First-principles data

triclinic C9H12ClN3O4 (space group P-1) by r2SCAN+rVV10 => electron occupation of the 2p subshell per nitrogen atom 3.2, centroid of the occupied N 2p PDOS (E_VBM = 0) -6.66 eV, electron occupation of the 3p subshell per chlorine atom 5.7, centroid of the occupied Cl 3p PDOS (E_VBM = 0) -0.65 eV
tetragonal lanthanum iridium copper silicide (LaIrCuSi2) (space group I-4m2) by r2SCAN meta-GGA => electron occupation of the 3d subshell per copper atom 9.7, mean energy of the filled copper 3d states measured from the Fermi level -3.66 eV, electron occupation of the 3p subshell per silicon atom 3.0, mean energy of the filled silicon 3p states measured from the Fermi level -3.69 eV